DFT results

r2SCAN+rVV10 gives the reaction CH3* + H* → CH4(g) (recombinative desorption) at the two atoms of one dimer (Ge-CH3 and Ge-H) on Ge(001)-(2×1) with all other surface sites capped by Cl (2.56 nm² supercell) (remark: this method missed its lab check on barriers) an activation energy relative to the initial point of the path of 2.36 eV and a backward barrier from the adsorbed products of 1.41 eV.

rev-vdW-DF2//r2SCAN+rVV10 gives the reaction N-H* + N-Mg(C5H5)* → (N)2Mg* + CpH (later ligand exchange; following N-H* + MgCp2 → N-Mg(C5H5)* + CpH; the grafted Mg is bonded to one N and two NH2 of the surface) on β-Si$_{3}$N$_{4}$(0001) terminated with 6.0 NH$_{2}$ and 6.0 NH groups per nm² (cell area 1.50 nm²) (remark: r2SCAN+rVV10 missed its lab check on barriers) a barrier height ΔE‡ of 1.39 eV, a backward activation energy from the adsorbed product complex of 0.28 eV and an overall barrier for reaction and desorption, taken as the largest uphill energy difference from any earlier to any later state of 1.63 eV.

HSE06-D3(BJ)//r2SCAN+rVV10 predicts that the etch step (*O)2SiF2 + HF(g) + NH3(g) → (*O)SiF3 + *OH + NH3(g) (HF breaking the Si-O back bond, with NH3 as the proton's relay; once the site has reacted with 1 HF) on α-cristobalite SiO$_{2}$(101) with 4.9 × 10¹⁴ NH$_{2}$ cm⁻² (cell area 1.63 nm²) (remark: r2SCAN+rVV10 missed its lab check on barriers; the products lie above the transition state; the saddle covers only part of the step; the surface is metastable, as it has a lower form) has an E$_{a}$ (from the adsorbed state) of 0.49 eV and an E$_{TS}$ (relative to separated reactants) of -0.70 eV.

HSE06-D3(BJ)//r2SCAN+rVV10 with a ωB97M-V cluster correction predicts that the reaction O-H* + AlMe3 → O-AlMe2* + CH4 (first ligand exchange) on Si(111), with one OH on each top Si atom (cell area 1.15 nm²) (remark: r2SCAN+rVV10 missed its lab check on barriers) has an activation energy E$_{a}$ measured from the adsorbed state of 0.61 eV, an energy of the transition state with respect to the infinitely separated reactants of -0.55 eV and a backward activation energy from the adsorbed product complex of 1.65 eV.

RPBE//r2SCAN+rVV10 predicts that the reaction O-Al(OMe)2* + H2O → O-Al(OH)(OMe)* + MeOH (co-reactant's ligand exchange; following O-H* + Al(OMe)3 → O-Al(OMe)2* + MeOH; the grafted Al is bonded to one O and two OH of the surface) on α-Al$_{2}$O$_{3}$(0001) bearing 15.3 bridging OH per nm² (hydroxylated) (cell area 1.37 nm²) (remark: r2SCAN+rVV10 missed its lab check on barriers) has an activation energy E$_{a}$ measured from the adsorbed state of 0.35 eV, an energy of the transition state with respect to the infinitely separated reactants of 0.25 eV, a backward activation energy from the adsorbed product complex of 0.08 eV and an overall barrier for reaction and desorption, taken as the largest uphill energy difference from any earlier to any later state of 0.35 eV.

RPBE//r2SCAN+rVV10 predicts that the reaction Zn(C2H5)2(g) + H* → ZnC2H5* + C2H6(g) (exchange with a surface group; the molecule's C atom bonds to the surface group's H atom, and the rest of the molecule stays on the surface) at a surface N adatom on H-covered InN(0001) surface with (2×2) periodicity and N adatoms (1.30 nm² supercell) (remark: not checked against measurements; a barrierless path may exist; a higher saddle may lie on the way) has an E$_{a}$ from an intermediate of 1.56 eV, a TS energy vs. separated reactants of 1.40 eV and a reverse barrier relative to an intermediate state of 2.10 eV.

PBE0-D3(BJ) on r2SCAN+rVV10 geometries predicts that the reaction La-O + H2 → La-H + H-O of one molecule with one La-O bond in a-La$_{2}$O$_{3}$ (at the bond with the lowest-energy activated complex found) (remark: barely checked against measurements; a learned potential made the glass; probably about 0.2 eV too low, to judge by coupled cluster on molecules; the search is unsure in glasses with a metal; not counting bonds whose product is barely a minimum; the attacked bond doesn't fully break) has an energy barrier relative to the most stable pre-reaction complex at the bond of 0.11 eV.

r2SCAN+rVV10 gives the reaction Zn-O + H2 → Zn-H + H-O of one molecule with one Zn-O bond in amorphous ZnSnO3 (at one 2.07 Å bond picked for a low transition state, with the attacked Zn bonded to 4 O, and the leaving O to 3 Zn and 1 Sn at angles of 97°, 111° and 125° to the bond) (remark: barely checked against measurements; a learned potential made the glass; other bonds change too; probably about 0.2 eV too low, to judge by coupled cluster on molecules; the search is unsure in glasses with a metal; reducing the cations instead may be far more favourable) an energy barrier relative to the most stable pre-reaction complex at the bond of 0.34 eV.

r2SCAN+rVV10 gives the reaction Si-O + NH3 → Si-NH2 + H-O of one molecule with one Si-O bond in a-Y$_{2}$Si$_{2}$O$_{7}$ (attack on Si bonded to 4 O, cleaving one typical 1.67 Å bond to O that bridges 2 Si at 123°) (remark: barely checked against measurements; a learned potential made the glass; other bonds change too; probably about 0.2 eV too low, to judge by coupled cluster on molecules; the search is unsure in glasses with a metal; includes the molecule's move from another atom, where it may react more easily) an energy barrier relative to the most stable pre-reaction complex at the bond of 0.59 eV.

rev-vdW-DF2//r2SCAN+rVV10 predicts that the reaction AsH2C(CH3)3(g) + CH3* → AsHC(CH3)3* + CH4(g) (exchange with a surface group; the molecule's H atom bonds to the surface group's C atom, and the rest of the molecule stays on the surface) at a surface Ga atom at the trench's edge on β2(2×4) GaAs (001) slab with an otherwise bare surface (co-adsorbed H on an adjacent As, slab supercell with 2.55 nm² surface area per side) (remark: not checked against measurements) has an E$_{a}$ from the adsorbed state of 1.44 eV, a TS energy vs. separated reactants of 0.59 eV and a backward barrier from the adsorbed products of 1.20 eV.

HSE06-D3(BJ)//r2SCAN+rVV10 predicts that the reaction PH3(g) → PH2* + H* (dissociative adsorption; PH2 goes to the In atom and H to the As atom) at two bonded surface atoms (bare In and bare As) on bare InAs(110) (1.57 nm² supercell) (remark: r2SCAN+rVV10 missed its lab check on barriers) has an E$_{a}$ from the adsorbed state of 1.44 eV, a TS energy vs. separated reactants of 0.62 eV and a ΔE‡_rev of 1.22 eV.

rev-vdW-DF2//r2SCAN+rVV10 gives the reaction CH3* → CH2* + H* (decomposition of an adsorbed fragment; the group's H moves to a surface Si atom that is bonded to its site) at the two atoms of one dimer (Si-CH3 and bare Si) on otherwise H-covered 3C-SiC(001)-2×1 (1.52 nm² supercell) (remark: r2SCAN+rVV10 missed its lab check on barriers) an E$_{act}$ of 2.23 eV and a ΔE‡_rev of 1.61 eV.

r2SCAN on r2SCAN+rVV10 geometries predicts that the reaction Si-O + CH3OH → Si-OCH3 + H-O of one molecule with one Si-O bond in a-La$_{2}$Si$_{2}$O$_{7}$ (single site picked for low TS energy, d(Si–O) = 1.62 Å, attacked Si coordination 4 O, leaving O coordination 1 Si + 2 La, angles to the bond at that O = 85°, 125°) (remark: barely checked against measurements; a learned potential made the glass; other bonds change too; probably about 0.2 eV too low, to judge by coupled cluster on molecules; the search is unsure in glasses with a metal; includes the molecule's move from another atom, where it may react more easily) has an energy barrier relative to the most stable pre-reaction complex at the bond of 1.03 eV.